The (010) surface plane of orthorhombic Pb3Sn2Se5 (Immm) (d_slab = 9.1 Å) was studied in hybrid DFT (HSE06), where its γ_surf equals 0.2 J m-2.